Task: estimate the HISS result for an O dangling bond (backed by two Al) with added H near the interface of amorphous Al2O3 on monolayer MoS2 (1.2 Å into the amorphous Al2O3 from interface 1) (remark: one site in one model; shallow levels aren't counted; a lower structure may be missing).
Answer: stable charge across the gap of monolayer MoS2 0.00 e